SiO2/Si(001) interface with a Si dangling bond backed by two Si and one O (model 3), 0.7 Å into the Si from interface 2, total charge -1, reaction: Si-H + H in a bond of the channel → bare Si + H2 / HISS (remark: one path at one site in one model; the bonds that change differ from those named; more than one step, with one saddle converged; the same calculation in HSE06 missed its lab check) / E_a (forward) 1.22 eV
a Si dangling bond (backed by three C) near the interface of SiO2 on the polar faces of 4H-SiC, 0.8 Å into the 4H-SiC from interface 1, the Si face, (0001), of 4H-SiC against SiO2, total charge 0, reaction: Si-F + H2O → Si-OH + HF / HISS (remark: one path at one site in one model; the bonds that change differ from those named; not checked against measurements) / E_a (forward) 2.83 eV / reverse activation energy 2.40 eV / energy change of the reaction (products minus reactants) 0.43 eV